Simulation summary

formula & case & method & remark & ⁷¹Ga QCC magnitude (C_Q), avg. of 20 sites where the metal is Ga [MHz] & minimum absolute ⁷¹Ga quadrupolar coupling constant C_Q among 20 sites where that atom is Ga [MHz] & maximum absolute ⁷¹Ga quadrupolar coupling constant C_Q among 20 sites where that atom is Ga [MHz] & site-to-site variation (1σ) in the magnitude of the ⁷¹Ga nuclear quadrupole coupling constant C_Q among 20 gallium sites [MHz] & size of the quadrupole coupling C_Q of ⁷¹Ga (mean over the 16 sites where it's bonded to 3 O) [MHz] & size of the quadrupole coupling C_Q of ⁷¹Ga (mean over the 4 sites where it's bonded to 4 O) [MHz] \\
\hline
amorphous InGaZnO4 (cooled at 270 K/ps) & metal with a share of the trapped electrons at an O vacancy (charge 0) & HSE06 on r2SCAN geometries & such values missed their lab check; a learned potential made the glass; some sites may ionize in a larger cell; some sites aren't minima in HSE06; some sites include a lasting rearrangement of the glass & 20.1 & 8.1 & 35.5 & 6.5 & 20.5 & 18.5 \\